{"compound": "CdMg₂O₄Zn", "space_group": "P3m1", "system": "+2.4% biaxial strain in the (11-20) plane", "method": "PBE", "remark": "doubtful", "static k value": 9}